Calculated properties

[LC-ωPBE-D3(BJ)/SMD//B3LYP-D4 with no outer waters] aqueous conversion of [Zr(C4H5NO4)(OH)2(H2O)2] (distorted pentagonal bipyramidal, singlet, ligand bound by 1 amine N and 2 carboxyl O) to [Zr(C4H5NO4)(OH)2(H2O)] (octahedral, singlet, ligand bound by 1 amine N and 2 carboxyl O), balanced by liquid water; ligand, in any protonation state: L-aspartate (remark: not checked against measurements): standard Gibbs free energy change at 25 °C = -7.4 kJ mol⁻¹